DFT results

ωB97X-D3(BJ) run on prereaction complex for gas-phase formation of MoCl₂F₃ and HCl from MoCl₃F₂ and HF by protonolysis, doublet state finished: scissile Mo–Cl bond distance = 2.34 Å, Mayer bond order of the Mo–Cl bond broken in the reaction = 0.98, scissile H–F bond distance = 0.95 Å, Mayer bond order of the H–F bond broken in the reaction = 0.89, Mo–F distance (bond formed in the reaction) = 2.40 Å, Mo–F Mayer BO (bond made in the reaction) = 0.23
ωB97X-D3(BJ) run on the reactant complex of the gas-phase ligand exchange MoCp2Cl2 + Al(CH3)3 → Mo(CH3)Cp2Cl + Al(CH3)2Cl, singlet (remark: spin-contaminated) finished: scissile Mo–Cl bond distance = 2.47 Å, Mayer bond order of the Mo–Cl bond broken in the reaction = 0.73, scissile Al–C bond distance = 1.99 Å, Mayer bond order of the Al–C bond broken in the reaction = 1.00, Mo–C distance (bond formed in the reaction) = 4.22 Å, Mo–C Mayer BO (bond made in the reaction) = 0.00